We ran r2SCAN ΔSCF on r2SCAN+rVV10 geometries on a surface O atom (bonded to Hf, and to Zr of the adsorbate; accepting an H bond from O; level with the adsorbate-free surface's top heavy atom) beside the adsorbed product of the step O-Zr(C5H5)(NMe2)2* + H2O → O-Zr(C5H5)(NMe2)(OH)* + HNMe2 (earlier: ZrCp(NMe2)3 binds at O-H and loses NMe2 as HNMe2) on hydroxylated monoclinic HfO2(-111) surface (2.3 terminal OH/nm², 2.3 bridging OH/nm²) (coverage 0.76 per nm²) (remark: its lab check passed, but had no case like this; the product may have lower forms) and found that its O 1s binding energy (referenced to the vacuum level of the adsorbate-free surface, calibrated to one measured line) is 534.85 eV, its binding energy offset of the oxygen 1s photoemission peak from the substrate's own peak is -0.36 eV, its O 1s initial-state shift vs. the substrate line is -0.31 eV and its relaxation contribution to the O 1s chemical shift with respect to the substrate peak is -0.05 eV. We ran r2SCAN ΔSCF on r2SCAN+rVV10 geometries on a surface O atom (bonded to H and 3 Al; 0.1 Å below the adsorbate-free surface's top heavy atom) beside the adsorbed product of the step NH3 → NH2* + H* (NH3 dissociates at a bond to H) on Al2O3(0001) (α phase, clean surface) (coverage 0.73 per nm²) (remark: the product may have lower forms) and found that its O 1s binding energy (referenced to the vacuum level of the adsorbate-free surface, calibrated to one measured line) is 537.76 eV, its binding energy offset of the oxygen 1s photoemission peak from the substrate's own peak is 2.42 eV, its O 1s initial-state shift vs. the substrate line is 1.63 eV and its relaxation contribution to the O 1s chemical shift with respect to the substrate peak is 0.79 eV.